DFT results

Within r²SCAN+rVV10, C11H9N5O8 in Cc is found to have a formation energy from the elements of -0.23 eV/atom. Within r²SCAN, Y2ScPt2In3 in No. 38 is found to have a DOS at EF with SOC of 0.50 per eV per atom. La2NiGeN in P21/m was studied in r²SCAN, where its Fermi-level DOS projected onto La 5d orbitals (per eV per La atom) equals 0.27, its Fermi-level DOS projected onto La 4f orbitals (per eV per La atom) equals 0.058, its Fermi-level DOS projected onto Ni 3d orbitals (per eV per Ni atom) equals 0.73, its Fermi-level DOS projected onto Ge 4s orbitals (per eV per Ge atom) equals 0.014, its Fermi-level DOS projected onto Ge 4p orbitals (per eV per Ge atom) equals 0.57 and its Fermi-level DOS projected onto N 2p orbitals (per eV per N atom) equals 0.17. Within r²SCAN, Zr5Bi in No. 189 is found to have a shortest Zr–Zr distance of 3.09 Å and a NN Zr–Bi separation of 3.16 Å. Within r²SCAN, Sr2Pd3ZnGa4 in P-4m2 is found to have a G-modulus of 20.7 GPa, a Young's modulus of elasticity of 57.2 GPa, a Poisson's ratio (μ) of 0.38, a crystal density of 6.95 g cm⁻³, an incompressibility K of 80.4 GPa and a Ranganathan–Ostoja-Starzewski anisotropy index of 0.99. Within r²SCAN+rVV10, CuHg2AlSe4 in No. 82 is found to have a single-crystal elastic constant C11 of 80.1 GPa, a single-crystal elastic constant C12 of 55.5 GPa, a single-crystal elastic constant C13 of 54.5 GPa, a single-crystal elastic constant C33 of 75.3 GPa, a single-crystal elastic constant C44 of 28.3 GPa and a single-crystal elastic constant C66 of 28.8 GPa. Within r²SCAN+U, Rb2InPuCl6 in P21/c is found to have a total magnetic moment per atom of 0.50 Bohr magnetons per atom. Within r²SCAN, DyOsB2 in No. 62 is found to have a Fermi-level DOS projected onto Dy 5d orbitals (per eV per Dy atom) of 0.24, a Fermi-level DOS projected onto Os 5d orbitals (per eV per Os atom) of 0.76 and a Fermi-level DOS projected onto B 2p orbitals (per eV per B atom) of 0.19.